According to RPBE//rev-vdW-DF2, an adsorbed H atom on Ir(111) in the presence of preadsorbed ethylcyclopentadienyl (1.2 nm⁻²) (A = 1.61 nm²) (remark: the same calculation in rev-vdW-DF2 missed its lab check on clean surfaces) has a formation energy referenced to gas-phase H2 of -0.21 eV.